Simulation summary

formula; symmetry; system; theory; remark; result
Ba2LaTaO6; R-3; Sc_La center, 1/4 substitution; r2SCAN; -; "a-axis length 6.065 Å; c-axis lattice parameter 14.72 Å; average distance from the dopant site to its 6 nearest neighbors 2.205 Å; volume change per atom -3.539 %"
Nb2WSi3Ge3; C2; -; r2SCAN; -; V/N 14.9 Å3/atom
Rb4ZnP2; R-3m; -; PET-MAD-S 1.6 (machine-learned potential); -; "Hill-averaged shear modulus G_H 6.71 GPa; E_Hill 17.69 GPa; C11 25.61 GPa; C12 11.85 GPa; C13 8.94 GPa; C33 36.46 GPa"
VWMo2Si8; Cmm2; (010) face, 3.9-Å-thick slab; HISS+SOC; doubtful: it includes the strain energy of another functional's geometry; specific surface energy 2.79 J/m²
Sc2SiS; R-3m; -; PET-OMat-S (machine-learned potential); -; formation energy -1.27 eV atom⁻¹
MgGaAlSe2Te2; P1; Sb_Se center (site 1 of 2), 1/10 substitution; PET-OMat-S (machine-learned potential); -; ΔE_sub 2.12 eV
CaZn3Ga; I4mm; Hg_Ga center, 1/5 substitution; PET-MAD-S 1.6 (machine-learned potential); -; ΔE_sub 0.39 eV
AcPtI; -; I_Pt^0 center in a sheet, 24 atoms per supercell; r²SCAN+rVV10; doubtful; "net spin magnetic moment per cell 0.000 μB; largest on-site spin moment 0.000 μB"